DFT results

| Crystal | Case | Functional | Remark | Result |
|---|---|---|---|---|
| amorphous SiO2 with 4.1 OH per nm² | etch step (*O)3SiF + HF(g) + HF(g) → (*O)2SiF2 + *OH + HF(g) (HF breaking the Si-O back bond, with a second HF as the proton's relay), at a site where one Si atom starts bonded to F at 1.59, O at 1.60, O at 1.62, O at 1.63 Å, 1.45 nm² cell | ωB97M-V//r2SCAN+rVV10 | not checked against measurements; a better way to the gas may need less; one patch of a glass that a learned potential made; one site of one small amorphous model; the reference surface relaxed to a lower form; the surface is metastable, as it has a lower form | energy change on desorption of the gaseous product 0.40 eV |
| (10-10)-oriented GaN with an otherwise clean surface and +1.5% in-plane biaxial strain | reaction NH3(g) + CH3* → NH2* + CH4(g) (exchange with a surface group; the molecule's H atom bonds to the surface group's C atom, and the rest of the molecule stays on the surface) at a surface Ga atom, with an H-terminated N neighbour, 1.35 nm² supercell | ωB97M-V//r2SCAN+rVV10 | not checked against measurements; includes a rearrangement after desorption | ΔE_des of the gaseous product -0.08 eV |